Fe3O4 (I41/amd), Pb substituting for Fe (6-fold site), 1 in 12; PBEsol (remark: doubtful: the cells may be in different spin or electronic states, so their differences needn't come from the stated change); density of states within about 0.4 eV of the Fermi level 0.793 states/eV per atom; spin polarisation near the Fermi level -47.00 %; net spin moment of the cell 41.67 μB; largest spin moment on one atom 3.711 μB
Ag17Cu3 (P1), Cd substituting for Ag (site 13 of 17), 1 in 34; LDA (remark: doubtful: it includes the strain energy of another functional's geometry); substitution energy -0.25 eV
MgAgCl3 (P-31m), (10-10) surface, 5.7 Å film; HSE06; ionization energy 8.29 eV
Au2Al (Cmc21), (010) surface, 4.4 Å film; PBEsol; work function 4.73 eV
Ta5C2N3 (Cm), Zr on the Ta site (site 5 of 5), sublattice concentration 1/15; r²SCAN-L; density of states within about 0.4 eV of the Fermi level 0.485 states/eV per atom
HfPd9Sn2 (P4/mmm), Zn substituting for Sn, 1 in 4; r2SCAN; substitution energy 0.50 eV
Pt2CoHf (I4/mmm); PBEsol; formation energy -0.76 eV/atom
Cs2Rb4Au6SbAs3 (Pm); LDA (remark: doubtful: it includes the strain energy of another functional's geometry); formation energy -0.49 eV/atom
Mg5Zn3O8 (R-3m), Cu substituting for Mg (site 2 of 3), 20% Cu; r²SCAN+D3(BJ)-ATM; net spin moment of the cell 1 μB; largest spin moment on one atom 0.666 μB
(1 1 0) Cu2NiPd3 surface (P4/mmm), slab thickness = 4.1 Å; PBEsol+DMFT; largest lasting moment of a d shell in the paramagnet 0.933 μB; largest instantaneous moment of a d shell 1.047 μB
Al3Sc9O2 (P-3m1), Zn on the Al site (site 1 of 2), sublattice concentration 1/6; PET-OMAD-S (machine-learned potential); substitution energy 0.43 eV
HgCd5S4Se2 (P3m1), Ag on the Hg site, sublattice concentration 1/4; PBEsol (remark: doubtful: the moment doesn't fit the electron count, so bands are partly filled on this k-mesh); calculated widest gap near the Fermi level 0.277 eV; calculated gap between filled and empty levels 0.000 eV
FrNaH2 (P4/nmm), (100) surface, 4.5 Å film; r²SCAN+SOC; electron affinity 0.56 eV
(11-20) Ti2TaSiC4 surface (P3m1), slab thickness = 8.2 Å; AM05; work function 3.19 eV
BGe5N8 (P1), close pair; r2SCAN (remark: doubtful: the reference from which the result counts may be unsound); interaction energy of the pair (negative for attraction) -0.075 eV
(10-10) In2MgP2 surface (P6_3/mmc), slab thickness = 6.8 Å; PBEsol; surface energy 1.14 J/m2